Task: estimate the DFT (LDA) result for HfZrSnS6 [R3] (under 2 GPa).
Answer: V/N 20.3 Å³/atom

Task: estimate the hybrid DFT (HSE06) result for SrRhSn [P4/nmm] (+2% uniaxial deformation along [110]).
Answer: V/N 26.0 Å³/atom

Q: What does DFT (r2SCAN) give for LiMgRhH6 [F-43m]?
A: The V/N is 7.9 Å³/atom.

Task: estimate the DFT (LDA) result for LaAg2Al2 [I4/mmm] (+3% uniaxial deformation along [110]).
Answer: V/N 20.5 Å³/atom

Task: estimate the hybrid DFT (HSE06) result for BeCdSn2Sb3As [Cm].
Answer: V/N 29.5 Å³/atom

Task: estimate the DFT (LDA) result for Li2PbGeS3Se [Cm] ((010) plane strained biaxially by -2%).
Answer: V/N 20.1 Å³/atom

Task: estimate the DFT (LDA) result for LaCu2P2 [I4/mmm].
Answer: V/N 16.0 Å³/atom

Q: What does PET-MAD-S 1.6 (machine-learned potential) give for HfZrSi [Ima2]?
A: The V/N is 19.0 Å³/atom.